Simulation summary

According to r2SCAN meta-GGA, Pt$_{12}$MnCr$_3$ (space group No. 123) has a mean Bader basin volume (Cr) of 9.4 Å³, a mean Bader basin volume (Mn) of 9.6 Å³ and a mean Bader basin volume (Pt) of 16.7 Å³. At the r2SCAN meta-GGA level, Sn$_2$InSc$_2$ (space group No. 127) shows a mean Bader basin volume (Sc) of 13.5 Å³, a mean Bader basin volume (In) of 28.7 Å³ and a mean Bader basin volume (Sn) of 31.8 Å³. According to r2SCAN meta-GGA, Zn$_4$Cu$_5$Ni (space group No. 123) has a mean Bader basin volume (Ni) of 11.6 Å³, a mean Bader basin volume (Cu) of 12.3 Å³ and a mean Bader basin volume (Zn) of 12.0 Å³. At the r2SCAN meta-GGA level, PdIrScY (space group No. 216) shows a mean Bader basin volume (Y) of 13.7 Å³, a mean Bader basin volume (Sc) of 10.9 Å³, a mean Bader basin volume (Ir) of 28.2 Å³ and a mean Bader basin volume (Pd) of 22.7 Å³. At the r2SCAN meta-GGA level, MgHfZnIn (space group Pmmm) shows a mean Bader basin volume (Mg) of 6.3 Å³, a mean Bader basin volume (Hf) of 19.5 Å³, a mean Bader basin volume (Zn) of 22.5 Å³ and a mean Bader basin volume (In) of 28.4 Å³. According to r2SCAN meta-GGA, ZrLu$_{15}$O$_{24}$ (space group No. 5) has a mean Bader basin volume (Lu) of 12.4 Å³, a mean Bader basin volume (Zr) of 11.4 Å³ and a mean Bader basin volume (O) of 14.9 Å³. At the r2SCAN meta-GGA level, rock-salt magnesium sulfide (space group No. 225) shows a mean Bader basin volume (Mg) of 5.6 Å³ and a mean Bader basin volume (S) of 29.6 Å³. At the r2SCAN meta-GGA level, Y3Ni7Si2 (space group R-3m) shows a mean Bader basin volume (Y) of 14.5 Å³, a mean Bader basin volume (Ni) of 14.9 Å³ and a mean Bader basin volume (Si) of 12.8 Å³.